Computed values

## TaNb3B3C (Cm)
WC results
remark: doubtful: it includes the strain energy of another functional's geometry
E_form: -0.63 eV/atom

## TiRhAl5 (No. 123)
RPA@r2SCAN results
E_form: -0.57 eV/atom

## Fe5Al2 (No. 166)
RPA@PBEsol results
remark: doubtful: it includes the strain energy of another functional's geometry
E_form: -0.16 eV/atom

## LaPd4In2 (No. 139)
vdW-DF2 results
E_form: -0.64 eV/atom

## CrFeCoSi (No. 216)
SevenNet-0 (machine-learned potential) results
E_form: -0.31 eV/atom

## CeCuOSe (No. 129)
MACE-MPA-0 (machine-learned potential) results
E_form: -1.99 eV/atom

## Rb2LiAlF6 (P-3m1)
DFT-PBEsol results
E_form: -3.19 eV/atom

## In2NP (No. 160)
DFT-r2SCAN results
E_form: -0.05 eV/atom

## InGa4AlAs6 (No. 156)
DFT-r2SCAN results
E_form: -0.45 eV/atom

## K3AgO2 (No. 72)
rev-vdW-DF2 results
remark: doubtful: it includes the strain energy of another functional's geometry
E_form: -1.08 eV/atom

## Rb3Cl2Br (No. 164)
DFT-r2SCAN results
E_form: -2.17 eV/atom

## Ti3InB (No. 221)
optB88-vdW results
E_form: -0.39 eV/atom

## KRbAsOF5 (Imm2)
DFT-PBEsol results
E_form: -2.37 eV/atom

## Ti5Co (No. 123)
DFT-PBEsol results
E_form: -0.13 eV/atom

## HfTi2Cu3 (No. 164)
AM05 results
remark: doubtful: it includes the strain energy of another functional's geometry
E_form: -0.04 eV/atom

## CsNaS (No. 131)
AM05 results
E_form: -0.97 eV/atom

## ZrPd2Mg (No. 194)
r2SCAN+rVV10 results
E_form: -0.65 eV/atom

## SrMgGa4 (No. 191)
PBEsol+D3 results
E_form: -0.38 eV/atom

## CsSnP (No. 160)
DFT-r2SCAN results
E_form: -0.41 eV/atom

## ordered LuTa0.5Nb0.5Se4 (No. 5)
r2SCAN+SOC results
E_form: -1.23 eV/atom

## AlNbO4 (aluminum orthoniobate) (No. 216)
OFR2 results
E_form: -2.78 eV/atom

## TlGaF6 (R-3)
DFT-PBEsol results
E_form: -2.20 eV/atom

## GeSi5C6 (No. 156)
DFT-PBEsol results
E_form: -0.16 eV/atom

## ordered Mg0.5Zn0.5Sc (No. 225)
DFT-PBEsol results
E_form: -0.17 eV/atom

## AcAg2BSe2S2 (No. 5)
DFT-HSE06 results
E_form: -0.92 eV/atom

## LaRhNiGa2 (I-4m2)
PET-OMat-S (machine-learned potential) results
E_form: -0.65 eV/atom

## YAgSn (No. 216)
DFT-HSE06 results
E_form: -0.64 eV/atom

## TaTi3C2N2 (No. 187)
DFT-HSE06 results
remark: doubtful: it includes the strain energy of another functional's geometry
E_form: -1.20 eV/atom

## TaNb3CN3 (P3m1)
SevenNet-0 (machine-learned potential) results
E_form: -0.57 eV/atom

## VNi5 (No. 189)
RPA@PBEsol results
remark: doubtful: it includes the strain energy of another functional's geometry
E_form: -0.11 eV/atom

## ZrSi3CGe3 (No. 160)
DFT-r2SCAN results
E_form: -0.02 eV/atom

## PbHg2ZnS4 (No. 121)
DFT-HSE06 results
E_form: -0.43 eV/atom